Simulation summary

With Boltzmann equation in r2SCAN+rVV10, we obtain for stannite Cu2ZnSiTe4 in I-42m (temperature: 300) an average lattice thermal conductivity at 300 K from the Boltzmann transport equation with r2SCAN of 9.38 W/(m·K), a minimum principal component of κph(300 K) from the BTE at the r²SCAN level of 8.04 W/(m·K), a lattice thermal conductivity anisotropy ratio κ_max/κ_min at 300 K (BTE, r2SCAN) of 1.25, a mean relative spectral width of the phonon modes at 300 K from Boltzmann transport theory at the r²SCAN level of 1.04 % and a r2SCAN BTE coherent share of κ_lat at 300 K of 1.03 %. With Boltzmann equation in r2SCAN, we obtain for Be2GeSiN4 in Pmn21 (temperature: 300) an average lattice thermal conductivity at 300 K from the Boltzmann transport equation with r2SCAN of 80.70 W/(m·K), a κ_lat along the lowest-conductivity axis (T = 300 K, r²SCAN) of 68.9 W/(m·K), a lattice thermal conductivity anisotropy ratio κ_max/κ_min at 300 K (BTE, r2SCAN) of 1.32, a mean relative spectral width of the phonon modes at 300 K from Boltzmann transport theory at the r²SCAN level of 0.20 % and a r2SCAN BTE coherent share of κ_lat at 300 K of 0.25 %. Calculations on Ag2Be7Te8 in P-4m2 (temperature: 300) with Boltzmann equation in r2SCAN+rVV10 yield an average lattice thermal conductivity at 300 K from the Boltzmann transport equation with r2SCAN of 2.71 W/(m·K), a mean relative phonon linewidth at 300 K (dispersion-corrected r2SCAN) of 2.7 % and a r2SCAN BTE coherent share of κ_lat at 300 K of 10.81 %. Experimentally, SnO2 (P42/mnm) has a thermal conductivity of 0.302 W/(cm K) (ceramic, 310.5 K, 98 wt% SnO2, bulk density 6.56 g/cm3). With Boltzmann equation in r2SCAN, we obtain for rutile SnO2 (temperature: 300) an average lattice thermal conductivity at 300 K from the Boltzmann transport equation with r2SCAN of 46.08 W/(m·K), a κ_lat along the lowest-conductivity axis (T = 300 K, r²SCAN) of 39.2 W/(m·K), a lattice thermal conductivity anisotropy ratio κ_max/κ_min at 300 K (BTE, r2SCAN) of 1.53, a mean relative spectral width of the phonon modes at 300 K from Boltzmann transport theory at the r²SCAN level of 0.67 % and a r2SCAN BTE coherent share of κ_lat at 300 K of 0.33 %.